formula & symmetry & method & remark & result \\
\hline
sodium hexafluorocobaltate(III) & P21/c & r2SCAN+rVV10 & - & density 3.54 g/cm³; signed distance to the hull of all other phases (positive above) -43 meV per atom; cohesive energy E_c 4.11 eV/atom \\
As3Mg2PSi2 & C2 & DFT-r2SCAN & - & theoretical electronic band gap 1.53 eV \\
Co2Mn5 & R-3m & DFT-r2SCAN & - & maximum on-site magnetic moment 3.48 μB; saturation magnetisation μ_0M_s 0.00 T; spin polarization ratio at the Fermi energy (absolute value) 0.00 % \\
PdSnY2 & P21/m & r2SCAN+rVV10 & - & K_0 79 GPa \\
Ce6Mg23Si & Fm-3m & DFT-r2SCAN & the magnetic order is undecided & magnetization M 0.26 μ_B/atom \\
CaIn2Rh & Pnma & DFT-r2SCAN & - & density 6.95 g/cm³; signed distance to the hull of all other phases (positive above) -36 meV per atom; cohesive energy E_c 3.71 eV/atom; total DOS at the Fermi energy 0.35 per eV per atom \\
AlCaMgNaO12Si4 & C2 & DFT-r2SCAN & - & shear modulus 81 GPa; modulus of elasticity in tension 201 GPa \\
(310)-oriented H4MgPd4 surface & I4/m & DFT-r2SCAN & - & surface energy 1.06 J/m2 \\